Computed values

With r2SCAN meta-GGA, we obtain for InAl$_3$N$_2$As$_2$ [Cm] (at 6 GPa) a longest distance from In to its first shell of neighbours of 2.174 Å and a change in volume of -5.091 %.

With DFT (PBEsol), we obtain for Zr$_5$Te$_4$ [I4/m] (+1% uniaxial strain along [100]) a density of states within about 0.2 eV of the Fermi level of 0.610 states/eV per atom, an energy relative to the unstrained cell of 0.606 meV/atom and a uniaxial stress, positive in tension of 0.776 GPa.

Calculations on zinc tungstate (ZnWO$_4$) [P$\bar{1}$] with DFT (PBEsol) (remark: doubtful: it relaxed to a cell whose proportions differ from the given one's by over 8%) yield a computed smallest direct gap of 2.843 eV.

Calculations on Ag$_2$AlFeCl$_6$I$_2$ [P1] (spins ferromagnetic) with B1WC yield a computed band gap of 2.24 eV.

With DFT (PBEsol), we obtain for ScBiRu$_2$O$_6$ [C2/m] a computed band gap of 0.00 eV.

With PET-OMat-S (machine-learned potential), we obtain for ScIn$_3$S$_6$ [R$\bar{3}$] (+0.5% biaxial strain in the (10-10) plane) a volume of 22.6 Å³/atom.

Calculations on LiAg$_3$HfTe$_4$ [P$\bar{4}$3m] with r2SCAN meta-GGA yield a computed smallest direct gap of 2.312 eV.

Calculations on Ga$_2$Al$_2$NP$_3$ [Cm] with PET-OMat-S (machine-learned potential) yield a bulk modulus of 91 GPa.

Calculations on Rb$_2$CrCl$_2$Br$_2$ [I4/mmm] (on the lattice of Rb2MgCl2Br2) with SevenNet-l3i5 (machine-learned potential) yield a shear modulus (Hill average) of 3.91 GPa, a Young's modulus (Hill average) of 10.67 GPa, an elastic constant C11 of 22.76 GPa, an elastic constant C12 of 13.98 GPa, an elastic constant C13 of 6.95 GPa and an elastic constant C33 of 18.55 GPa.

With DFT (PBEsol), we obtain for ScNi$_5$ [P6/mmm] a density of states within about 0.2 eV of the Fermi level of 1.052 states/eV per atom, a spin polarisation near the Fermi level of -16.73 % and a largest spin moment on one atom of 0.310 μB.

Calculations on Sc$_3$Fe$_2$Ru$_6$Ni [R$\bar{3}$m] with PET-OMat-S (machine-learned potential) yield a shear modulus (Hill average) of 41.44 GPa, a Young's modulus (Hill average) of 115.2 GPa, an elastic constant C11 of 238.8 GPa, an elastic constant C12 of 167.7 GPa, an elastic constant C13 of 122.8 GPa and an elastic constant C33 of 261.0 GPa.

With r2SCAN meta-GGA, we obtain for Mo$_2$Ga$_2$C [P6$_3$/mmc] a volume of 14.5 Å³/atom.

Calculations on BaSrZr$_3$O$_8$ [Cm] with HSE06 hybrid DFT yield a computed smallest direct gap of 5.810 eV.

With HSE06 hybrid DFT, we obtain for BaBi2 [C2/m] a formation energy of -0.68 eV/atom.

With WC, we obtain for CsVAs$_2$O$_7$ [C2] (+4.5% biaxial strain in the (010) plane) a largest spin moment on one atom of 1.748 μB.

With r2SCAN meta-GGA, we obtain for Pb$_7$S$_5$Se$_2$ [C2/m] a lattice constant a of 18.59 Å, a lattice constant b of 4.267 Å, a lattice constant c of 10.45 Å, a density of 7.644 g/cm³, a mean distance to the nearest neighbour of 2.999 Å and a β of the conventional cell of 112.0 °.